At the PBEsol level, lead impurity at the CSL Σ9 (221)[1-10] symmetric tilt boundary in fcc copper (Γ = 1/0.77 atoms/nm²) (remark: the same calculation in r2SCAN missed its lab check) shows a segregation energy at the most stable site, relative to a substitutional site in bulk Cu (negative = favorable segregation) of -0.58 eV.
At the HISS level, a Si dangling bond (backed by two Si and one O) near the interface of La-doped HfO2/SiO2 on Si(001) (0.5 Å into the Si from interface 1, the upper (001) face of Si against SiO2) (remark: one site in one model; shallow levels aren't counted) shows a preferred charge state for a Fermi level at the Si valence-band edge of 1 e and a defect charge state with the Fermi level at the Si conduction band edge of 0.00 e.
At the r2SCAN+rVV10 level, the reaction BH2* + H* → BH* + H2(g) (elimination from an adsorbed fragment; the group's H leaves with the other site's H, and its B atom bonds to that site) at two bonded surface atoms (Si-BH2 and Si-H) on silicon (110) passivated with hydrogen except at the sites involved (cell area 1.25 nm²) (remark: its k-points omit Γ, so the gap may be too wide) shows an E_HOMO (slab, vs. vacuum, before reaction) of -5.33 eV, an energy of the slab's lowest unoccupied state relative to the vacuum level before reaction of -3.48 eV, a post-reaction HOMO level of the slab relative to E_vac (any gaseous by-product removed) of -5.14 eV and a slab ε_LUMO referenced to the vacuum level (after the step, any evolved gas removed) of -3.59 eV.
According to r2SCAN+rVV10, a short-circuited VN(111)/Hf0.5Zr0.5O2(001)/VN(111) capacitor with a polar Pca2_1 film and N-terminated electrodes (single-domain ordered-alloy slab with 8 cation planes, rock-salt-structured VN strained to match it, abrupt contacts, P = 0 for cubic fluorite) (remark: the same calculation in HSE06 missed its lab check; an electrode reconstructed; sensitive to spin) has an n-type Schottky barrier with polarisation pointing away from the interface of 1.94 eV, an electron Schottky barrier height with polarization pointing toward the interface of 2.99 eV, a Φ_p (P pointing away from the interface) of 2.73 eV and a p-type SBH (polarization into the interface) of 1.69 eV.
At the r2SCAN+rVV10 level, the reaction Si-O + HF → Si-F + H-O of one molecule with one Si-O bond in Hf2Si2O5N2 (amorphous) (a single typical 1.63 Å bond between the attacked Si (bound to 1 O, 3 N) and the leaving O (bound to 2 Si, bond angle 132°)) (remark: a learned potential made the glass; the molecule splits at another bond first; the attacked bond doesn't fully break) shows a ZPE-corrected minus uncorrected reaction energy (both measured from the free gas and the empty glass) of 0.10 eV.
At the r2SCAN with semicore states level, an O atom (bonded to 3 In and 1 Zn at 2.00 to 2.35 Å) in amorphous In-Zn mixed oxide with a molar In-to-Zn ratio of 1:1 (quenched structure 2, no defects) (remark: such values missed their lab check; a learned potential made the glass) shows a ¹⁷O QCC (C_Q) of 1.93 MHz.
At the CCSD(T)//ωB97X-D3(BJ) level, the gas-phase dissociative electron attachment e⁻ + OsS → Os⁻ + S (remark: not checked against measurements; includes a large, rough spin-orbit shift) shows a thermochemical threshold at 0 K of 2.98 eV.
At the HSE06 on r2SCAN geometries level, a Ga atom (neighbours O at 1.88, 1.90, 1.92, 2.06 and 2.19 Å; nearest metal In at 2.95 Å; 3.43 Å from the defect) at an O vacancy (charge +2; the missing O was bonded to 2 In and 2 Ga; nearest metals Ga at 2.0 Å, Ga at 2.3 Å, In at 2.5 Å, In at 2.5 Å and Ga at 3.0 Å) in InGaZnO4 quenched into the amorphous state at 3 K ps⁻¹ (remark: such values missed their lab check; a learned potential made the glass; the sign means little, as η is near 1) shows a ⁷¹Ga C_Q of 27.4 MHz and a η (EFG) of 0.92.
According to B2GP-PLYP-D3(BJ)//ωB97X-D3(BJ), gas-phase negative ion formation via e⁻ + SiF2Br2 → SiF2Br⁻ + Br (remark: not checked against measurements) has a thermochemical threshold at 0 K of 1.35 eV.
At the rev-vdW-DF2 level, the transition state for N penetration into the Ru(0001) surface (between the most favorable on-surface site and the most favorable site in the first 2.15 Å below the surface, 1.7 N atoms/nm²) shows a N height above the topmost atoms of the clean surface of -0.79 Å, a nearest-neighbor N–Ru distance of 1.80 Å and a QTAIM charge of N of -0.88 e.
According to ωB97X-D3(BJ), an intermediate of the gas-phase silylation Ir(acac)(CO)2 + SiHCl3 → Ir(SiCl3)(CO)2 + Hacac (singlet, whose only reacting bonds are the old Ir-O and the new Ir-Si; Hacac: acetylacetone (enol), acac: acetylacetonate) has an Ir-O internuclear distance for the bond broken in going from reactants to products of 2.06 Å, an iridium-oxygen bond order from Mayer analysis for the bond that the reaction breaks of 0.78, a H-Si internuclear distance for the bond broken in going from reactants to products of 2.65 Å, a hydrogen-silicon bond order from Mayer analysis for the bond that the reaction breaks of 0.07, an Ir–Si distance (bond formed in the reaction) of 2.31 Å and a Mayer bond order of the Ir–Si bond formed in the reaction of 0.95.
At the HSE06 on r2SCAN geometries level, an O atom (bonded to 2 In and 2 Ga at 1.92 to 2.36 Å) in In-Ga-Zn oxide (amorphous, 2:3:1 metal atomic ratio) (quenched structure 1, no defects) (remark: such values missed their lab check; a learned potential made the glass) shows a ¹⁷O QCC (C_Q) of 2.55 MHz.
At the r2SCAN-D4//PBE0-D3(BJ) level, the gas-phase reaction SbEt3 + H2O → SbEt2(OH) + C2H6 (remark: not checked against measurements) shows a ΔrH(298 K) of -50.0 kJ mol⁻¹.
At the r2SCAN+rVV10 level, a C atom (in C12H31N4W; bonded to 3 H and C; one of 6 alike) of reacted W(NtBu)2(NMe2)2 (turned into C12H31N4W (with H from the slab, on O)) on a-Al2O3 functionalized with OH at 7.2 groups/nm² (θ = 0.45 nm⁻²) (remark: one small patch, and a learned potential made the glass; the surface is metastable, as it has a lower form; other products may be lower) shows a r(C-H) of 1.09 Å, a C–C bond length of 1.53 Å and a vertical position with respect to the top non-H surface atom prior to adsorption of 4.3 Å.
At the r2SCAN+rVV10 level, the etch step (*O)3SiH + HCl(g) → (*O)3SiCl + H2(g) (HCl replacing H) on (101) surface of α-cristobalite SiO2 with a single-silanol density of 4.9 nm⁻² (cell area 1.63 nm²) (remark: not checked against measurements) shows a binding energy of the reactant to the surface (negative if bound) of -0.49 eV, a reaction energy ΔE_r (free reactants → free products) of -0.95 eV, an adsorbed product complex energy with respect to the isolated reactants of -1.02 eV and an energy required to desorb the volatile reaction product of 0.07 eV.
At the rev-vdW-DF2 level, Ir_1 on monolayer WS2 (adsorbed without reacting with the surface) (remark: the same calculation in r2SCAN+rVV10 missed its lab check) shows a single-atom adsorption strength relative to the gas-phase atom (higher = more strongly bound) of 3.09 eV.